Sr2HfTiO6 [Amm2], started as Cm | DFT (PBEsol) | energy relative to the Amm2 structure 0.00 meV/atom
tetragonal HfZrSr2O6 [P4mm] | DFT (PBE) (remark: doubtful: it includes the strain energy of another functional's geometry) | energy relative to the Amm2 structure -0.25 meV/atom
tetragonal BaTiO3 [P4mm] | PET-OMAD-S (machine-learned potential) | energy relative to the Amm2 structure 1.40 meV/atom
orthorhombic Hf2LaNaO6 [Amm2], input geometry with Cm symmetry | DFT (PBE) | energy relative to the Amm2 structure 0.00 meV/atom
tetragonal Zr2SrPbO6 [P4/mmm] | DFT (PBE) | energy relative to the Amm2 structure 21.59 meV/atom
rhombohedral nickel monoaluminide [R-3m] | PET-OMat-S (machine-learned potential) | energy relative to the Amm2 structure 69.07 meV/atom
cubic ordered Si0.5Sn0.5 [Pm-3m] | DFT (PBEsol) (remark: doubtful: it includes the strain energy of another functional's geometry) | energy relative to the Amm2 structure 105.9 meV/atom
perovskite-type rubidium tantalate | MACE-MPA-0 (machine-learned potential) | energy relative to the Amm2 structure 2.99 meV/atom
tetragonal strontium zirconium trioxide [P4mm] | MACE-MPA-0 (machine-learned potential) | energy relative to the Amm2 structure -1.14 meV/atom
tetragonal lead zirconate titanate 50/50 [P4mm] | DFT (PBEsol) | energy relative to the Amm2 structure -11.89 meV/atom
cubic Ga3Au [Fm-3m] | optB86b-vdW (remark: doubtful: it includes the strain energy of another functional's geometry) | energy relative to the Amm2 structure 18.64 meV/atom
orthorhombic Zr2SrBaO6 [Cmmm] | MACE-MPA-0 (machine-learned potential) | energy relative to the Amm2 structure -3.23 meV/atom
orthorhombic lead(II) zirconate [Pnma] | DFT (PBE) | energy relative to the Amm2 structure 5.37 meV/atom
cubic strontium titanium trioxide | DFT (PBEsol) | energy relative to the Amm2 structure 0.29 meV/atom
CsNbO3 [Pm-3m] | DFT (PBEsol) (remark: doubtful: it includes the strain energy of another functional's geometry) | energy relative to the Amm2 structure 88.20 meV/atom
rhombohedral ordered Mg0.5Zn0.5O [R-3m] | rigid-ion Morse (force field) | energy relative to the Amm2 structure -1.48 meV/atom
cubic potassium metaniobate | WC (remark: doubtful: it includes the strain energy of another functional's geometry) | energy relative to the Amm2 structure 7.39 meV/atom
tetragonal SnZrSr2O6 [I4/m] | DFT (PBEsol) | energy relative to the Amm2 structure -50.16 meV/atom
Sr2ZrTiO6 [P4mm] | MACE-MPA-0 (machine-learned potential) | energy relative to the Amm2 structure 7.90 meV/atom
orthorhombic FeCo [Cmmm] | MACE-MPA-0 (machine-learned potential) | energy relative to the Amm2 structure -3.97 meV/atom
orthorhombic Zr2CaBaO6 [Imm2] | rigid-ion Morse (force field) | energy relative to the Amm2 structure -19.18 meV/atom
cubic TiSnBa2O6 [Fm-3m] | DFT (PBE) | energy relative to the Amm2 structure 0.89 meV/atom
rhombohedral double perovskite TaBiBa2O6 | MACE-MPA-0 (machine-learned potential) | energy relative to the Amm2 structure -86.35 meV/atom
NbSe2F [P212121] | DFT (PBE) (remark: doubtful: it includes the strain energy of another functional's geometry) | energy relative to the Amm2 structure -50.63 meV/atom
KLaHf2O6 [Fm-3m] | PW91 (remark: doubtful: it includes the strain energy of another functional's geometry) | energy relative to the Amm2 structure 95.36 meV/atom
orthorhombic Zr2YNaO6 [Amm2], input geometry with Cm symmetry | optB88-vdW | energy relative to the Amm2 structure 0.00 meV/atom
tetragonal Ti2LaKO6 [P4/mmm], input geometry with Cm symmetry | DFT (PBEsol) | energy relative to the Amm2 structure 0.00 meV/atom
tetragonal TiHfPb2O6 [P4mm] | rSCAN (remark: doubtful: it includes the strain energy of another functional's geometry) | energy relative to the Amm2 structure -9.67 meV/atom
tetragonal barium titanium trisulfide [P4mm] | DFT-LDA (remark: doubtful) | energy relative to the Amm2 structure -1.75 meV/atom
orthorhombic WTa [Cmmm] | MACE-MPA-0 (machine-learned potential) | energy relative to the Amm2 structure 4.60 meV/atom
Sr2ZrPbO6 [I4/m] | DFT (PBEsol) | energy relative to the Amm2 structure -67.51 meV/atom
tetragonal CuPt [P4/mmm] | MEAM (force field) | energy relative to the Amm2 structure -274.3 meV/atom